{"compound": "Mo₃Zn₂O₈", "space_group": "P6₃mc, hexagonal", "method": "G₀W₀@r²SCAN, before the exciton", "calculated G₀W₀ quasiparticle gap (excitonic effects neglected) [eV]": 2.90}
{"compound": "Li₄O₃H₃Br", "space_group": "P2₁/m, monoclinic", "method": "G₀W₀@r²SCAN, before the exciton", "calculated G₀W₀ quasiparticle gap (excitonic effects neglected) [eV]": 8.19}
{"compound": "SnAl₄O₈", "space_group": "C2/m, monoclinic", "method": "G₀W₀@r²SCAN, before the exciton", "calculated G₀W₀ quasiparticle gap (excitonic effects neglected) [eV]": 6.71}
{"compound": "TlNaS₃", "space_group": "Cm, monoclinic", "method": "G₀W₀@r²SCAN, before the exciton", "calculated G₀W₀ quasiparticle gap (excitonic effects neglected) [eV]": 2.33}
{"compound": "Na₃SbO₄ (sodium orthoantimonate)", "space_group": "P2/c, monoclinic", "method": "G₀W₀@r²SCAN, before the exciton", "calculated G₀W₀ quasiparticle gap (excitonic effects neglected) [eV]": 5.24}
{"compound": "β-lithium aluminate", "method": "G₀W₀@r²SCAN, before the exciton", "calculated G₀W₀ quasiparticle gap (excitonic effects neglected) [eV]": 8.58}
{"compound": "GaMg₂SbN₄", "space_group": "Pc, monoclinic", "method": "G₀W₀@r²SCAN, before the exciton", "calculated G₀W₀ quasiparticle gap (excitonic effects neglected) [eV]": 3.26}
{"compound": "InGeSe₃", "space_group": "R-3, rhombohedral", "method": "G₀W₀@r²SCAN, before the exciton", "calculated G₀W₀ quasiparticle gap (excitonic effects neglected) [eV]": 1.59}
{"compound": "wolframite-type MgWO4", "space_group": "P2/c", "method": "G₀W₀@r²SCAN, before the exciton", "calculated G₀W₀ quasiparticle gap (excitonic effects neglected) [eV]": 5.41}
{"compound": "InRbTe₂", "space_group": "I4/mcm, tetragonal", "method": "G₀W₀@r²SCAN, before the exciton", "calculated G₀W₀ quasiparticle gap (excitonic effects neglected) [eV]": 2.35}
{"compound": "Al₂MgGeN₄", "space_group": "I-42m, tetragonal", "method": "G₀W₀@r²SCAN, before the exciton", "calculated G₀W₀ quasiparticle gap (excitonic effects neglected) [eV]": 5.41}